Relaxed structures from a DFT study of Cu on Ga's site at the perfect basal screw dislocation in GaN (P63mc)

They can include metastable forms and reference structures, such as a clean host or a free molecule. Learned potentials proposed many of the starting structures, and made any amorphous part.

The defect in the dipole's cell (CuGa287N288, charge +1, net moment 1 μB), relaxed in r2SCAN:
576
Lattice="16.6421 -15.5336 1.5917 16.5744 15.5336 -1.592 0 0 12.7345" pbc="T T T"
N 23.267 7.431 -0.699
Ga 10.364 8.081 -0.628
N 12.205 7.451 -0.475
Ga 21.422 8.093 -0.516
N 21.436 10.04 -0.499
Ga 12.208 10.668 -0.492
N 21.413 4.862 -0.388
Ga 12.219 5.499 -0.415
N 17.736 7.457 -0.405
Ga 15.894 8.091 -0.398
N 15.899 10.041 -0.406
Ga 17.737 10.681 -0.4
N 15.902 4.863 -0.307
Ga 17.734 5.509 -0.314
N 17.733 12.631 -0.329
Ga 15.895 13.266 -0.307
N 12.204 2.262 -0.179
Ga 21.326 2.909 -0.165
N 17.719 2.272 -0.116
Ga 15.886 2.914 -0.135
N 15.924 -0.32 0.144
Ga 17.751 0.323 0.128
N 21.418 -0.348 0.243
Ga 12.238 0.317 0.183
N 3.859 2.275 0.202
Ga 29.727 2.913 0.164
N 17.765 -2.906 0.331
Ga 15.925 -2.27 0.304
N 25.967 2.251 0.32
N 12.242 -2.921 0.389
Ga 21.444 -2.291 0.438
N 10.427 -0.325 0.376
Ga 23.226 0.292 0.38
Ga 10.411 -2.268 0.529
N 10.399 -5.508 0.644
N 23.291 -2.896 0.643
Ga 7.61 2.904 0.559
N 7.612 4.854 0.61
Ga 26.04 5.489 0.612
Ga 23.304 -4.855 0.663
N 27.01 -5.498 0.937
Ga 6.699 -4.847 0.932
Ga 24.201 8.084 0.879
N 6.689 -2.895 0.959
N 24.21 4.835 0.982
Ga 9.443 5.489 0.965
N 9.43 7.443 0.95
Ga 27.017 -2.27 1.053
Ga 24.206 2.882 1.095
N 20.498 7.458 1.092
Ga 13.133 8.086 1.124
N 13.136 10.036 1.105
Ga 20.503 10.68 1.111
N 28.849 -2.915 1.193
Ga 4.853 -2.269 1.169
N 27.025 -0.319 1.197
N 9.393 2.249 1.245
N 13.146 4.859 1.202
Ga 20.487 5.514 1.208
N 14.974 7.453 1.194
Ga 18.656 8.096 1.179
N 18.663 10.044 1.183
Ga 14.975 10.674 1.187
Ga 6.644 0.351 1.312
N 18.656 4.869 1.286
Ga 14.979 5.502 1.271
N 14.974 12.624 1.269
Ga 18.658 13.268 1.27
N 4.838 -0.319 1.383
N 32.533 -0.317 1.439
Ga 28.844 0.315 1.392
Ga 13.133 2.911 1.404
Ga 1.147 0.328 1.469
N 14.967 2.269 1.474
N 20.427 2.262 1.454
Ga 18.614 2.92 1.468
N 14.985 -13.264 1.701
Ga 18.679 -12.612 1.741
Ga 14.996 0.32 1.719
N 28.803 2.261 1.747
N 13.172 -0.324 1.79
N 18.667 -0.324 1.752
Ga 20.487 0.322 1.783
Ga 4.795 2.927 1.833
N 18.696 -10.662 1.903
Ga 15.011 -10.032 1.905
N 15.005 -2.911 1.911
Ga 18.681 -2.274 1.921
Ga 26.986 2.912 1.913
N 13.171 -10.677 1.964
Ga 20.533 -10.022 1.995
N 15.003 -8.083 1.984
Ga 13.164 -7.448 2.048
Ga 18.691 -7.441 2.006
N 18.692 -5.491 2.002
Ga 15.005 -4.86 1.991
N 20.52 -2.911 2.031
Ga 13.167 -2.273 1.955
Ga 9.444 0.32 1.959
N 6.59 2.242 2.021
N 20.531 -8.072 2.095
N 13.167 -5.501 2.068
Ga 20.531 -4.863 2.081
N 24.281 -0.324 2.056
N 9.458 -8.097 2.22
Ga 9.47 -4.858 2.249
N 9.461 -2.909 2.162
Ga 24.243 -2.273 2.248
N 26.992 4.851 2.157
Ga 6.663 5.489 2.191
Ga 24.234 -7.451 2.303
N 24.24 -5.494 2.275
N 7.63 -5.5 2.5
Ga 26.079 -4.862 2.517
Ga 7.639 -2.255 2.541
N 23.266 7.438 2.49
N 26.07 -2.908 2.604
N 10.388 4.851 2.598
Ga 23.263 5.487 2.59
Ga 10.365 8.08 2.556
N 12.206 7.45 2.709
Ga 21.429 8.093 2.669
N 21.435 10.043 2.685
Ga 12.21 10.665 2.691
N 3.922 -2.903 2.76
Ga 29.779 -2.274 2.81
N 7.686 -0.313 2.752
Ga 26.052 0.316 2.801
N 23.186 2.233 2.817
Ga 10.378 2.907 2.836
N 21.426 4.869 2.791
Ga 12.219 5.498 2.77
N 17.737 7.457 2.78
Ga 15.895 8.091 2.786
N 15.9 10.04 2.778
Ga 17.738 10.68 2.784
N 15.902 4.863 2.878
Ga 17.734 5.509 2.873
N 17.736 12.63 2.854
Ga 15.898 13.264 2.876
N 2.077 -0.316 3.035
N 29.782 -0.324 2.966
Ga 3.902 0.34 3.023
Ga 31.61 0.32 3.048
N 12.205 2.263 3.007
Ga 21.388 2.921 2.982
N 17.713 2.271 3.083
Ga 15.882 2.914 3.056
N 17.753 -13.259 3.308
Ga 15.922 -12.619 3.309
N 15.919 -0.32 3.332
Ga 17.745 0.323 3.318
Ga 29.75 2.913 3.345
N 21.439 -0.325 3.417
Ga 12.239 0.317 3.368
N 3.861 2.275 3.383
N 15.934 -10.67 3.482
Ga 17.772 -10.026 3.5
N 17.762 -2.906 3.52
Ga 15.923 -2.27 3.489
Ga 23.247 0.335 3.506
N 25.997 2.25 3.501
N 21.463 -10.656 3.588
Ga 12.252 -10.031 3.582
N 12.236 -8.084 3.647
N 17.767 -8.076 3.59
Ga 15.928 -7.443 3.576
N 15.929 -5.494 3.585
Ga 17.767 -4.856 3.586
N 12.244 -2.918 3.573
Ga 21.454 -2.279 3.618
N 10.428 -0.325 3.56
Ga 21.463 -7.445 3.702
N 21.466 -5.491 3.687
Ga 12.242 -4.864 3.666
Ga 10.411 -2.268 3.713
Ga 7.609 2.904 3.743
Ga 10.398 -7.448 3.798
N 10.401 -5.5 3.828
Ga 23.305 -4.855 3.846
N 23.294 -2.897 3.827
N 7.612 4.854 3.794
Ga 26.054 5.498 3.793
N 23.301 -8.09 3.873
N 27.012 -5.501 4.12
Ga 6.698 -4.847 4.116
N 6.689 -2.894 4.142
Ga 9.443 5.49 4.149
N 9.429 7.444 4.135
Ga 24.201 8.091 4.058
Ga 27.022 -2.275 4.232
Ga 24.232 2.909 4.248
N 24.226 4.853 4.168
N 20.5 7.46 4.275
Ga 13.134 8.084 4.307
N 13.138 10.034 4.289
Ga 20.503 10.682 4.294
N 28.853 -2.919 4.376
Ga 4.853 -2.269 4.353
N 27.038 -0.325 4.374
N 9.392 2.249 4.429
N 13.147 4.859 4.387
Ga 20.498 5.514 4.384
N 14.975 7.452 4.378
Ga 18.659 8.096 4.363
N 18.663 10.045 4.368
Ga 14.976 10.672 4.371
Ga 6.643 0.352 4.496
N 18.666 4.869 4.469
Ga 14.98 5.502 4.456
N 14.977 12.622 4.453
Ga 18.658 13.268 4.455
N 4.836 -0.319 4.567
N 32.539 -0.32 4.621
Ga 28.855 0.313 4.571
N 20.475 2.273 4.62
Ga 13.134 2.912 4.591
Ga 18.646 2.92 4.644
Ga 1.152 0.328 4.652
N 14.969 2.27 4.664
N 15.003 -13.265 4.886
Ga 18.682 -12.611 4.921
N 18.683 -0.317 4.932
Ga 14.997 0.321 4.907
N 28.823 2.26 4.926
N 13.173 -0.323 4.976
Ga 20.504 0.333 4.961
Ga 4.793 2.927 5.017
N 13.181 -10.675 5.146
N 18.697 -10.661 5.085
Ga 15.017 -10.029 5.088
N 15.006 -2.909 5.097
Ga 13.167 -2.271 5.139
Ga 18.687 -2.269 5.103
Ga 9.444 0.32 5.143
Ga 27.008 2.918 5.078
Ga 20.534 -10.02 5.178
N 15.006 -8.08 5.168
Ga 13.169 -7.443 5.231
Ga 18.693 -7.439 5.189
N 18.695 -5.488 5.186
Ga 15.007 -4.857 5.176
N 20.527 -2.902 5.212
N 24.29 -0.308 5.226
N 6.588 2.243 5.205
N 20.532 -8.071 5.28
N 13.169 -5.497 5.252
Ga 20.535 -4.856 5.263
N 9.462 -2.905 5.346
N 27.006 4.856 5.336
N 9.463 -8.088 5.404
Ga 9.471 -4.853 5.434
Ga 24.247 -2.261 5.422
Ga 6.662 5.49 5.375
Ga 24.234 -7.45 5.487
N 24.239 -5.492 5.459
N 7.633 -5.492 5.684
Ga 26.078 -4.863 5.697
Ga 7.639 -2.254 5.724
N 23.267 7.449 5.671
Ga 10.364 8.083 5.74
N 26.069 -2.91 5.781
N 10.387 4.852 5.782
Ga 23.272 5.501 5.762
N 3.921 -2.901 5.944
N 7.685 -0.312 5.936
N 12.205 7.451 5.893
Ga 21.429 8.097 5.85
N 21.435 10.046 5.869
Ga 12.212 10.663 5.875
Ga 29.783 -2.279 5.992
Ga 26.062 0.321 5.963
N 23.211 2.248 6.022
Ga 10.377 2.908 6.019
N 21.436 4.879 5.974
Ga 12.218 5.5 5.953
N 17.738 7.456 5.963
Ga 15.896 8.09 5.969
N 15.9 10.04 5.963
Ga 17.737 10.681 5.967
N 17.734 12.631 6.039
N 29.792 -0.329 6.145
N 15.908 4.862 6.062
Ga 17.74 5.507 6.054
Ga 15.896 13.264 6.061
N 2.076 -0.316 6.221
Ga 3.901 0.34 6.208
Ga 31.619 0.318 6.23
N 12.203 2.263 6.19
Ga 15.899 2.913 6.239
Ga 21.414 2.933 6.163
N 17.74 2.274 6.264
N 17.764 -13.26 6.491
Ga 15.939 -12.617 6.489
N 15.931 -0.317 6.516
Ga 17.76 0.326 6.502
Ga 29.781 2.915 6.512
N 21.451 -0.316 6.597
Ga 12.238 0.318 6.552
N 3.86 2.275 6.569
N 15.941 -10.668 6.665
Ga 17.777 -10.023 6.684
N 17.769 -2.9 6.705
Ga 15.928 -2.268 6.673
N 10.427 -0.323 6.745
Ga 23.256 0.35 6.676
N 26.024 2.258 6.666
N 21.462 -10.656 6.771
Ga 12.263 -10.027 6.762
N 12.241 -8.08 6.83
N 17.771 -8.074 6.774
Ga 15.932 -7.44 6.76
N 15.932 -5.491 6.769
Ga 17.771 -4.852 6.77
N 12.244 -2.916 6.757
Ga 21.459 -2.269 6.799
Ga 21.464 -7.439 6.887
N 21.469 -5.482 6.872
Ga 12.244 -4.862 6.85
Ga 10.411 -2.266 6.897
Ga 7.608 2.905 6.927
Ga 10.403 -7.442 6.979
N 10.403 -5.495 7.012
Ga 23.308 -4.847 7.029
N 23.301 -2.883 7.009
N 7.612 4.855 6.977
Ga 26.067 5.507 6.965
N 23.3 -8.088 7.057
Ga 24.204 8.097 7.236
N 27.01 -5.495 7.305
Ga 6.699 -4.843 7.298
N 6.689 -2.892 7.326
N 24.237 4.878 7.34
Ga 9.442 5.491 7.332
N 9.429 7.446 7.318
Ga 27.024 -2.286 7.403
Ga 24.283 2.948 7.427
Ga 4.853 -2.268 7.537
N 27.048 -0.34 7.532
N 20.498 7.463 7.458
Ga 13.133 8.085 7.492
Ga 18.657 8.098 7.545
N 13.136 10.035 7.474
Ga 20.502 10.684 7.476
N 28.856 -2.921 7.559
N 9.391 2.249 7.612
N 13.147 4.86 7.569
Ga 14.981 5.502 7.638
Ga 20.497 5.519 7.562
N 14.974 7.453 7.561
N 18.663 10.046 7.551
Ga 14.975 10.673 7.555
N 14.972 12.624 7.638
Ga 18.657 13.268 7.639
Ga 28.868 0.304 7.747
Ga 6.643 0.352 7.68
N 18.67 4.868 7.653
N 4.836 -0.318 7.752
N 32.534 -0.319 7.811
Ga 1.149 0.328 7.839
N 14.97 2.27 7.84
N 20.516 2.278 7.814
Ga 13.135 2.912 7.771
Ga 18.664 2.92 7.833
N 15.025 -13.267 8.065
Ga 18.681 -12.612 8.109
N 18.702 -0.31 8.119
Ga 14.999 0.322 8.088
N 28.879 2.249 8.088
N 13.175 -0.322 8.159
Ga 20.53 0.335 8.153
Ga 4.793 2.927 8.202
Ga 27.087 2.905 8.195
N 13.189 -10.674 8.327
N 18.697 -10.661 8.27
Ga 15.025 -10.028 8.272
N 15.006 -2.908 8.279
Ga 13.168 -2.271 8.323
Ga 18.693 -2.264 8.288
Ga 9.443 0.321 8.327
Ga 20.534 -10.02 8.362
N 15.009 -8.079 8.352
Ga 13.171 -7.443 8.415
Ga 18.694 -7.436 8.373
N 13.169 -5.498 8.437
N 18.699 -5.484 8.369
Ga 15.008 -4.857 8.359
Ga 20.539 -4.848 8.449
N 20.537 -2.888 8.399
N 24.272 -0.272 8.429
N 6.588 2.243 8.389
N 20.533 -8.07 8.462
N 9.462 -2.905 8.53
N 27.012 4.837 8.504
N 9.467 -8.083 8.584
N 24.24 -5.488 8.641
Ga 9.472 -4.853 8.618
Ga 24.234 -2.247 8.611
Ga 6.662 5.49 8.559
Ga 24.234 -7.448 8.67
N 23.263 7.459 8.849
N 7.634 -5.488 8.868
Ga 26.075 -4.854 8.882
Ga 7.639 -2.254 8.909
Ga 23.261 5.517 8.922
Ga 10.363 8.084 8.923
N 26.064 -2.891 8.964
N 10.387 4.852 8.964
Ga 21.423 8.101 9.033
N 3.921 -2.9 9.128
N 7.685 -0.312 9.121
Ga 26.07 0.26 9.109
Ga 12.218 5.5 9.136
N 12.204 7.452 9.076
N 17.737 7.457 9.145
N 15.899 10.041 9.146
N 21.433 10.048 9.053
Ga 12.208 10.667 9.059
Ga 29.777 -2.277 9.179
Ga 10.377 2.908 9.202
N 15.905 4.864 9.243
N 21.433 4.885 9.156
Ga 17.737 5.509 9.235
Ga 15.895 8.091 9.153
Ga 17.737 10.681 9.151
N 17.733 12.631 9.223
Ga 15.895 13.265 9.245
N 29.776 -0.326 9.34
N 23.329 2.336 9.298
N 2.075 -0.316 9.406
Ga 3.9 0.34 9.392
Ga 31.606 0.318 9.419
N 12.204 2.263 9.372
N 17.728 2.273 9.433
Ga 15.892 2.915 9.416
Ga 21.429 2.947 9.369
N 17.758 -13.26 9.679
Ga 15.93 -12.62 9.683
N 15.93 -0.318 9.696
Ga 12.238 0.318 9.735
Ga 17.758 0.326 9.68
Ga 29.748 2.908 9.723
N 21.495 -0.283 9.793
N 26.22 2.141 9.763
N 3.859 2.275 9.753
N 15.938 -10.671 9.853
Ga 12.271 -10.03 9.945
Ga 17.775 -10.025 9.869
Ga 15.931 -7.441 9.945
N 12.243 -2.919 9.94
N 17.767 -2.902 9.883
Ga 15.927 -2.268 9.855
N 10.427 -0.324 9.928
N 21.462 -10.656 9.955
N 12.24 -8.085 10.014
N 17.77 -8.075 9.956
N 15.932 -5.492 9.952
Ga 12.243 -4.864 10.035
Ga 17.77 -4.853 9.952
Ga 21.471 -2.253 9.989
Ga 23.323 0.389 9.957
Ga 21.464 -7.442 10.069
N 21.47 -5.487 10.052
Ga 10.411 -2.267 10.081
Ga 7.609 2.904 10.11
Ga 26.061 5.467 10.129
N 23.301 -8.088 10.24
Ga 10.402 -7.449 10.163
N 10.402 -5.501 10.198
Ga 23.307 -4.849 10.213
N 23.303 -2.886 10.194
N 7.612 4.854 10.16
Ga 24.202 8.087 10.419
N 27.008 -5.493 10.487
Ga 6.698 -4.845 10.483
N 6.689 -2.893 10.511
N 24.212 4.855 10.478
Ga 9.442 5.49 10.515
N 9.429 7.445 10.501
Ga 27.014 -2.278 10.601
N 20.498 7.46 10.642
N 28.846 -2.915 10.744
Ga 4.853 -2.269 10.721
N 27.017 -0.321 10.747
Ga 20.491 5.515 10.75
N 14.973 7.453 10.745
Ga 13.133 8.086 10.675
Ga 18.655 8.097 10.73
N 13.135 10.037 10.656
N 18.663 10.045 10.735
Ga 14.974 10.675 10.739
Ga 20.502 10.682 10.661
N 9.392 2.249 10.795
N 13.146 4.86 10.752
N 18.661 4.87 10.835
Ga 14.979 5.503 10.82
N 14.97 12.626 10.821
Ga 18.657 13.268 10.822
N 4.837 -0.319 10.935
Ga 28.836 0.314 10.942
Ga 6.643 0.351 10.863
N 32.532 -0.319 10.994
Ga 1.147 0.328 11.022
N 14.968 2.27 11.021
N 20.466 2.275 10.974
Ga 13.134 2.912 10.954
Ga 18.636 2.921 11.005
Cu 23.864 3.073 10.96
N 15.002 -13.267 11.261
Ga 18.68 -12.612 11.294
N 13.173 -0.324 11.341
N 18.689 -0.317 11.297
Ga 14.997 0.321 11.269
Ga 20.513 0.331 11.329
N 28.768 2.264 11.29
Ga 4.794 2.926 11.385
N 13.179 -10.68 11.518
N 18.696 -10.662 11.455
Ga 15.017 -10.032 11.458
Ga 20.533 -10.021 11.546
N 15.006 -8.083 11.535
Ga 15.007 -4.859 11.543
N 15.005 -2.91 11.461
Ga 13.167 -2.273 11.506
Ga 18.689 -2.269 11.468
Ga 9.444 0.321 11.51
Ga 26.925 2.923 11.469
N 20.532 -8.072 11.645
Ga 13.168 -7.447 11.601
Ga 18.693 -7.44 11.557
N 13.168 -5.501 11.62
N 18.695 -5.489 11.552
Ga 20.535 -4.857 11.626
N 20.529 -2.902 11.568
N 24.275 -0.304 11.633
N 6.589 2.242 11.572
N 9.461 -2.908 11.713
N 26.978 4.849 11.702
Ga 6.662 5.489 11.742
N 9.457 -8.11 11.765
N 24.239 -5.491 11.825
Ga 9.47 -4.855 11.802
Ga 24.241 -2.264 11.802
Ga 24.234 -7.45 11.853
N 7.632 -5.498 12.053
Ga 26.077 -4.86 12.069
Ga 7.639 -2.254 12.092
N 10.388 4.851 12.148
N 26.067 -2.902 12.156
Ga 23.241 5.49 12.152
N 3.921 -2.902 12.312
N 7.685 -0.312 12.304
Ga 29.775 -2.272 12.362
Ga 26.036 0.319 12.355
Ga 10.377 2.908 12.385
N 29.773 -0.32 12.518
N 23.082 2.156 12.475
N 2.076 -0.316 12.588
Ga 3.901 0.34 12.575
Ga 31.603 0.321 12.6
N 17.755 -13.26 12.863
Ga 15.926 -12.619 12.867
N 15.936 -10.671 13.037
N 21.462 -10.656 13.139
Ga 12.248 -10.037 13.13
Ga 17.773 -10.026 13.052
N 17.768 -8.077 13.14
Ga 15.929 -7.444 13.128
N 15.93 -5.494 13.136
Ga 17.769 -4.857 13.135
N 12.233 -8.09 13.197
N 21.465 -5.489 13.236
Ga 12.24 -4.867 13.217
Ga 10.394 -7.458 13.347
Ga 21.462 -7.444 13.253
N 23.3 -8.089 13.423
